Simulation summary

Ba3NaNpO6 (space group R-3c) by r2SCAN+U => site-resolved magnetic moment (Np) 1.86 μ_B, site-resolved magnetic moment (O) -0.04 μ_B
BaV13O18 (space group P1) by r2SCAN+U shifted to the HSE06 gap => n∞ 2.67, ε∞ 7.13, index of refraction at 589 nm 2.58, birefringence Δn at long wavelengths 0.347, birefringence value (Δn) at λ = 589 nm 0.592, absorption threshold for vertical transitions at α = 1 μm⁻¹ 1.58 eV